Simulation summary

- LuYInSbO7 [Imma]: r2SCAN shear modulus 96 GPa, Young's modulus 245 GPa
- ScTiCoZn [F-43m]: r2SCAN magnetic moment 0.05 μB per atom
- YBe2(BO3)2(OH) [C2]: r²SCAN+rVV10 ρ 3.12 g/cm3, ΔE vs. competing phases 52 meV per atom, cohesive energy per atom 6.46 eV per atom
- SnICl [Pnma]: r²SCAN, without spin-orbit coupling, at 300 K electron density-of-states effective mass 1.78 m0, density of states effective mass of holes mdh 5.47 m0
- CaScTaNbO3N3 [R3]: HSE06 ε(0) 72.0
- PdPtP4 [P2_1/c], (010)-oriented surface: r²SCAN+rVV10 ionization potential (IP) 5.51 eV
- CsHf6O2(CN2)3F15 [Cm]: r²SCANh volume 15.7 A^3/atom
- PtSiS [P2_13], temperature: 300: Boltzmann equation in r²SCAN+rVV10 average κ_lat (r2SCAN+vdW, 300 K) 44.5 W/mK, lowest directional κL at 300 K (r2SCAN, phonon BTE) 44.53 W/mK, ratio of maximum to minimum directional lattice thermal conductivity at 300 K from the Boltzmann transport equation with the r2SCAN functional 1.00, mean phonon Γ/ω at 300 K (r2SCAN BTE) 0.23 %, fraction of the phonon thermal conductivity carried by interband tunneling at 300 K (r2SCAN BTE) 0.15 %
- Cs2NiO3 [Cmcm]: r²SCAN+U bulk modulus 31 GPa
- TlAu3S2 [P-3m1]: PBEsol magnetic moment 0.00 μB per atom
- Mg3VS4 [P6_3/mmc]: Boltzmann equation in r²SCAN+rVV10 (remark: without scattering by spins) average κ_lat (r2SCAN+vdW, 300 K) 8.4 W/mK
- Sm4Al2O9 [P2_1/c]: HSE06 (remark: 4f levels left out) theoretical minimum direct band gap 5.71 eV